crystal & symmetry & case & theory & remark & result \\
\hline
TaWCN & P3m1, No. 156 & - & PET-OMAD-S (machine-learned potential) & - & bulk elastic modulus 259 GPa \\
MnFe$_{3}$ & C2/m, No. 12 & - & PBEsol & doubtful: it includes the strain energy of another functional's geometry & enthalpy of formation 0.06 eV atom⁻¹ \\
Zn$_{3}$P$_{2}$O$_{8}$ & C2/c, No. 15 & under uniaxial strain of +1.2% in the [001] direction & MACE-MPA-0 (machine-learned potential) & - & strain-induced change in total energy 0.211 meV per atom; uniaxial stress σ (positive in tension) 0.420 GPa \\
R-niobium pentoxide & - & -1% isotropic strain within the (001) plane & PBE & - & ⟨σ$_{∥}$⟩ (tension positive) -3.630 GPa \\
MgGeN$_{2}$ (magnesium germanium nitride) & R3m, No. 160 & -1.6% isotropic strain within the (0001) plane & MACE-MPA-0+D3(BJ) (machine-learned potential) & - & frequency of the lowest Γ-point optical mode (negative values denote imaginary frequencies) 130.6 cm-1 \\
ZrTaNbN$_{3}$ & Imm2, No. 44 & - & PBE & - & lattice constant a 3.143 angstrom; unit-cell edge length b 4.472 angstrom; length of lattice vector c 9.584 angstrom; density 10.04 g/cm^3; mean nearest-neighbour distance 2.211 angstrom; smallest first-neighbour distance of niobium 2.234 angstrom \\
CoNiCu & I4mm, No. 107 & under uniaxial strain of +1% in the [110] direction & PBE & - & density of states N(E) averaged over approximately E$_{F}$ ± 0.2 eV 0.850 states/eV per atom; average v$_{F}$ 3.276 10⁵ m/s; DOS spin polarization near E$_{F}$ -64.52 %; maximum local spin moment 1.672 μB \\
Fe2SSe & P21/m & -3% uniaxial strain along [100] & PBE & - & lattice constant a 5.861 angstrom; unit-cell edge length b 3.301 angstrom; length of lattice vector c 6.678 angstrom; density 6.072 g/cm^3; mean nearest-neighbour distance 2.335 angstrom; smallest first-neighbour distance of iron 2.264 angstrom \\